Simulation summary

Within DFT (PBEsol), orthorhombic Ge1 Ni2 Si1 (Pmc2₁) (ε_biax = +2% in the (010) plane) is found to have a volume of 12.7 Å³ per atom.